First-principles data

| Compound | Case | Method | Remark | Bulk-based ionization potential (IP) of the positive polar face [eV] | Bulk-based ionization potential (IP) of the negative polar face [eV] |
|---|---|---|---|---|---|
| free-standing ZrO2 slab (parent phase: polar orthorhombic Pca21, orientation: (111), cation layers: 5) | polar axis c, with 1 × (O²⁻ added on the positive face and O²⁻ taken off on the negative face) per 46 Å² cell | r2SCAN+rVV10 | the same calculation in HSE06 missed its lab check; the k-mesh can miss a band edge | 6.31 | 6.12 |